DFT results

| formula | case | functional | remark | E_seg at the most stable site vs. the same site type in bulk NiSi (negative if bound) [eV] |
|---|---|---|---|---|
| Ti-for-Si substitution at the (101) twin boundary of MnP-structure NiSi | with 0.99 solute atoms per square nanometre | DFT-PBEsol | not checked against measurements; a lower structure may exist | -0.96 |